OFR2 predicts that ZrIn<sub>2</sub>Ga (space group I4/mmm) has an atomic volume of 20.2 Å^3/atom.